| crystal | space group | system | theory | net magnetic moment μ [μB/atom] |
|---|---|---|---|---|
| VSn4S9Se | P3m1 | - | DFT (r2SCAN) | 0.07 |
| MoVS4 | P-6m2 | -0.5% biaxial strain parallel to (0001) | DFT-LDA | 0.00 |